At the HSE06 level, O interstitial in amorphous In-Ga-O (In:Ga = 1:2) (at a site where it rests at charge 0 as a peroxide ion, with O bonded to Ga at 2.01 Å, Ga at 2.10 Å, In at 2.45 Å, and O bonded to Ga at 1.94 Å, In at 2.33 Å, Fermi level at the conduction band minimum, against ½O2) (remark: a learned potential made the glass; not checked against measurements, and a related check on crystals missed; one site in one model) shows a formation energy (charge 0) of 0.90 eV and a formation energy (charge -2) of -1.41 eV. At the r²SCAN+rVV10 level, the reaction Hf* + THF(g) → Hf(THF)* at a top Hf atom (originally bonded to 6 F) on HfF₄ (100) (periodic surface cell, 1.52 nm² in area) (remark: not checked against measurements) shows a reaction energy of the ligand's uptake of -1.79 eV. At the HSE06 + Boltzmann transport with a constant relaxation time level, monoclinic CoGe (structure optimized with r2SCAN, axes chosen so that a > c > b) (remark: the same calculation in r2SCAN missed its lab check on Hall coefficients for a constant mean free path; so anisotropic that a polycrystal's value can lie far from the mean) shows an ordinary weak-field Hall coefficient at 295 K (negative if electron-like) (averaged over directions) of 0.014 ×10⁻¹⁰ m³/C. According to LDA, the P21/c monoclinic phase of ZrO₂ with Ce dopants occupying 3.12% of cation sites (unstressed, disorder represented by a single Zr₃₁CeO₆₄ quasirandom cell) (remark: not checked against measurements) has an energy relative to the polar Pca21 phase of -32.6 meV per formula unit. At the r2SCAN level, Cu on Zn's site next to a vacancy of Zn in wurtzite ZnO (P63mc) (in its lowest form at each charge) (remark: not checked against measurements) shows a lowest principal value of the elastic dipole (positive if it expands the crystal) (charge -2, Fermi level at the valence band top) of -2.3 eV, a middle principal value of the elastic dipole (positive if it expands the crystal) (charge -2, Fermi level at the valence band top) of -0.3 eV and a highest principal value of the elastic dipole (positive if it expands the crystal) (charge -2, Fermi level at the valence band top) of 0.5 eV. According to CCSD(T)//ωB97X-D3(BJ), the gas-phase ion-pair formation e⁻ + SbHMe2 → SbHMe⁺ + CH3⁻ + e⁻ (remark: not checked against measurements) has a thermochemical threshold energy at 0 K of 10.36 eV. At the RPBE//rev-vdW-DF2 level, the conversion of NH₃* and I* to NH₂* and HI* on the Si-terminated (210) facet of TiSi (unit cell with b < c < a) (remark: not checked against measurements) shows a reaction energy (each species adsorbed separately) of 1.37 eV. At the harmonic transition-state theory on r²SCAN+rVV10//rev-vdW-DF2 level, NH₃* → NH₂* + H* on Mo(110) precovered with 4.5 N(CH₃)₂/nm² (slab area 1.12 × 10⁻¹⁴ cm² per cell) (remark: the same calculation in rev-vdW-DF2 missed its lab check on clean surfaces' barriers; the layer rearranges into a higher form than its reference, and a lower one may exist; the barrier may be too high, as the path starts above the reactants' lowest state) shows a log10 of the forward rate constant in s⁻¹ (200 °C) of 6.4, a log10 of the forward rate constant in s⁻¹ (300 °C) of 7.4, a log10 of the forward rate constant in s⁻¹ (400 °C) of 8.1 and a log10 of the backward rate constant in s⁻¹ (300 °C, per site at unit coverages) of -2.8. According to r²SCAN-D4//ωB97X-D3(BJ), dissociative electron capture by gaseous PH₂Br to give PHBr⁻ and atomic hydrogen (remark: not checked against measurements) has a thermochemical threshold energy at 0 K of 1.69 eV. At the r²SCAN-D4//PBE0-D3(BJ) level, the gas-phase reaction AlMeCl2(C2H4) → AlMeCl2 + C2H4 (remark: this method missed its lab check) shows a bond dissociation enthalpy at 298 K of 45.6 kJ/mol. According to r²SCAN+rVV10, the etch step *GaCl + *N + HF(g) + HF(g) → *GaCl-F + *N-H + HF(g) (HF splitting its H-F bond over GaCl and N, with a second HF as the proton's relay) on GaN(0001), with three Cl for every four top Ga atoms (site with one N atom initially bonded to four Ga atoms (1.93, 1.94, 1.95, 1.98 Å), 1.05 nm² surface cell) (remark: not checked against measurements; other bonds change too; the polar slab has an unscreened field) has a co-adsorption energy of both molecules before reaction (negative if bound) of -1.20 eV and a reaction energy (from the separated reactants to the separated products, at the best site found) of 0.31 eV. At the PBEsol level, Hf₀.₅Zr₀.₅O₂:Y (Pca2₁, 6.25% cation-site substitution, 1.56% of O sites vacant for charge balance) (unstressed, disorder represented by a single Hf₁₅Zr₁₅Y₂O₆₃ quasirandom cell) (remark: not checked against measurements) shows a mean optical permittivity of 5.24. According to r2SCAN, N(O) in alpha-Al₂O₃ (R3̄c) (in the q = +3 charge state) has a Bader charge of O (mean over 2 atoms 2.7 Å from the defect's centre) of -1.67 e, a Bader charge of O (one atom 2.8 Å from the defect's centre) of -1.68 e, a Bader charge of O (mean over 2 atoms 2.9 Å from the defect's centre) of -1.67 e, a Bader charge of Al (one atom 3.1 Å from the defect's centre) of 2.51 e and a Bader charge of O (one atom 3.2 Å from the defect's centre) of -1.67 e. At the RPBE on rescaled rev-vdW-DF2 geometries level, F incorporated interstitially just under the mixed Al–Co termination of CoAl(110) (1.5 F atoms/nm², lowest-energy site 2.15–4.3 Å below the surface) (remark: the same calculation in rev-vdW-DF2 missed its lab check on pure metals) shows an absorption energy (F taken from gaseous HF minus ½ H2, negative if exothermic) of 3.78 eV and an energy relative to F on the surface of 4.43 eV. At the optB88-vdW//r²SCAN+rVV10 level, the reaction [C4H12NSi]H* + Hf(NMe2)4 → [C4H12NSi]Hf(NMe2)3* + HNMe2 (Hf(NMe2)4 = tetrakis(dimethylamido)hafnium) at a full inhibitor layer of bis(dimethylamino)dimethylsilane (bound by SiMe2(NMe2)2 + 2 H* → SiC4H13N* + C2H7N; 2.0 per nm²), less one molecule per cell, on amorphous WO₃ with 4.1 × 10¹⁴ OH/cm² (model of W native oxide) (1.46 nm² of surface per supercell) (remark: not checked against measurements; one patch of a glass that a learned potential made) shows a transition-state energy (relative to the separated reactants) of -0.33 eV, an activation barrier (from the adsorbed state) of 0.88 eV, a reaction energy (from the separated reactants to the adsorbed products) of -1.07 eV and a reaction energy (from the separated reactants to the separated products) of -0.30 eV. According to scalar-relativistic r²SCAN, the isolated neutral Be–P diatomic system (CM-frame energies, classical scattering off the repulsive wall of the lowest electronic state found) (remark: not checked against measurements) has a momentum-transfer cross section (at 100 eV) of 1.62 Å², a momentum-transfer cross section (at 300 eV) of 0.773 Å², a momentum-transfer cross section (at 1000 eV) of 0.300 Å² and a momentum-transfer cross section (at 3000 eV) of 0.0970 Å².